Calculated properties

crystal & case & method & remark & ¹⁷O quadrupole coupling C_Q (eQV_zz/h) [MHz] & EFG tensor asymmetry \\
\hline
a-InGaZnO4 cooled at a rate of 3 × 10¹² K/s & O atom (bonded to 3 In and 1 Zn; 3.40 Å from the defect) at an O vacancy holding two H (charge 0; as two H on metals; the missing O was bonded to 2 In and 1 Zn; nearest metals In at 2.0 Å, In at 2.1 Å, Zn at 2.2 Å, Ga at 2.9 Å and Zn at 3.3 Å) & r²SCAN & such values missed their lab check; a learned potential made the glass & -2.64 & 0.34 \\